Computed values

Ag4La5Y (space group P4/mmm); r2SCAN+rVV10+SOC; density of states within about 0.2 eV of the Fermi level: 1.034 states/eV per atom